Simulation summary

ZrSnS3Se (Cm), sheet, 2 layers
functional: rev-vdW-DF2
remark: doubtful: the gap is so narrow that the bands may be crossed or inverted
calculated bandgap: 0.0 eV